DFT results

corundum-type Ga2O3, titanium in an interstitial position by HSE06 (remark: a lower state may be missing; less sure for a partly filled d or f shell; a charge may not be stable; the host's gap may be too narrow; this method missed its lab check) => (2+/3+) CTL above the VBM 3.67 eV, (2+/3+) CTL below the CBM 0.97 eV